Computed values

1. CoFe (Imma, no. 74), (010) facet, film thickness 7.9 Å: PBE DOS near EF (about ±0.2 eV) 0.894 states/eV per atom, DOS spin polarization near EF -62.60 %, largest single-site spin moment (m_max) 2.681 Bohr magnetons
2. IrPd (R-3m), (11-20) surface, 5.4 Å film: PBE DOS near EF (about ±0.2 eV) 1.603 states/eV per atom
3. MnFe, (101)-oriented film, slab thickness ca. 8 Å, Miller indices {111} in the underlying cubic lattice, Co substitution at the outermost Mn positions: PBE (remark: doubtful: the cells may be in different spin or electronic states, so their differences needn't come from the stated change) DOS near EF (about ±0.2 eV) 1.376 states/eV per atom
4. L10 PtNi: PBE DOS near EF (about ±0.2 eV) 1.975 states/eV per atom